First-principles data

crystal  symmetry  method  remark  result
ScCoSb  F-43m  r2SCAN  -  Curie-Weiss temperature θ_CW 41 K; spin-wave bandwidth 122 meV; maximum spin-wave velocity 24 km/s; magnon velocity (minimum) 13 km/s
tetragonal Hf2Fe  I4/mcm, no. 140  r2SCAN  -  Curie-Weiss temperature θ_CW -119 K
EuSnI4  P2/m  r²SCAN+U  -  Curie-Weiss temperature θ_CW 2.2 K
orthorhombic ZrCoZn2  Cmcm, no. 63  r2SCAN  -  Curie-Weiss temperature θ_CW 186 K; spin-wave bandwidth 220 meV
tetragonal Nb2Co2Pd  P4/mbm, no. 127  r2SCAN  The state that began with all its spins parallel has moments of quite other sizes, and lies 15 meV per spin above this order in r2SCAN, which is far less than in the model. So its spins don't follow the model, and none of these values can be relied on  Curie-Weiss temperature θ_CW 4.8 K; spin-wave bandwidth 259 meV; maximum spin-wave velocity 73 km/s
tetragonal EuCuSeF  P4/nmm, no. 129  r²SCAN+U  -  Curie-Weiss temperature θ_CW 0.75 K
La2MnFeO6  C2/m  r2SCAN  -  Curie-Weiss temperature θ_CW -366 K
cubic HfMn4Ga  F-43m, no. 216  r2SCAN  -  Curie-Weiss temperature θ_CW -1540 K
Sr2CuIrO6  I4/m  r2SCAN  -  Curie-Weiss temperature θ_CW -115 K
tetragonal La4GeSb2  I-42d, no. 122  r2SCAN  -  Curie-Weiss temperature θ_CW 133 K
tetragonal Sc2CoInC  P4/mmm, no. 123  r2SCAN  -  Curie-Weiss temperature θ_CW 220 K; maximum spin-wave velocity 49 km/s
monoclinic Eu3Al2As4  C2/c, no. 15  r²SCAN+U  -  Curie-Weiss temperature θ_CW 16 K
tetragonal SrSc4  I4/mmm, no. 139  r2SCAN  With all its spins parallel, the crystal lies 63 meV per spin above this order in r2SCAN, which is far more than in the model. So its spins don't follow the model, and none of these values can be relied on  Curie-Weiss temperature θ_CW 340 K
orthorhombic Tl3CoCl6  Cmc2_1, no. 36  r2SCAN  -  Curie-Weiss temperature θ_CW 40 K
VMnAlB2  Amm2  r2SCAN  -  Curie-Weiss temperature θ_CW -644 K
rhombohedral LaYRu4  R3m, no. 160  r2SCAN  -  Curie-Weiss temperature θ_CW 71 K
hexagonal MoMnP  P-62m, no. 189  r2SCAN  -  Curie-Weiss temperature θ_CW 43 K
tetragonal EuGa2Al2  I4/mmm, no. 139  r²SCAN+U  -  Curie-Weiss temperature θ_CW 35 K
monoclinic AlTi2Te4  C2/m, no. 12  r2SCAN  -  Curie-Weiss temperature θ_CW 236 K
hexagonal La3AlVSe7  P6_3, no. 173  r2SCAN  -  Curie-Weiss temperature θ_CW -234 K; maximum spin-wave velocity 27 km/s
tetragonal TiVAu  P4/nmm, no. 129  r2SCAN  -  Curie-Weiss temperature θ_CW -60 K
orthorhombic MnZnB  Cmcm, no. 63  r2SCAN  With all its spins parallel, the crystal lies 111 meV per spin above this order in r2SCAN, which is far less than in the model. So its spins don't follow the model, and none of these values can be relied on  Curie-Weiss temperature θ_CW -1340 K
YTiIrO6  C2/c  r2SCAN  -  Curie-Weiss temperature θ_CW 7.1 K; magnon velocity (minimum) 1.9 km/s
tetragonal FePdO4  I4_1md, no. 109  r2SCAN  -  Curie-Weiss temperature θ_CW 302 K